First-principles data

| Crystal | System | Method | Remark | Optical mass m_opt of the pristine host in the rigid-band approximation (RBA) at equivalent hole doping [m_0] | ħω_p (unscreened, undoped host in the RBA, equal hole density) [eV] |
|---|---|---|---|---|---|
| SiGe (F-43m) with Zn on 6.25% of the Si sites (1.5×10²¹ cm⁻³) | ordered alloy, periodic array of neutral dopants, at the undoped r2SCAN lattice, no spin-orbit coupling | DFT-r2SCAN | the same calculation in HSE06 missed its lab check | 0.390 | 3.22 |